formula	case	method	remark	transition level above valence band of amorphous In2O3 (+4/+3) [eV]
near-interface N_O plus F in an a-HfO₂/a-In₂O₃ stack	2.3 angstroms inside the In₂O₃ (amorphous) from interface 1	HISS	one site in one model; the glass itself may hold the carrier; includes a wider rearrangement of the stack; the same calculation in HSE06 missed its lab check	2.06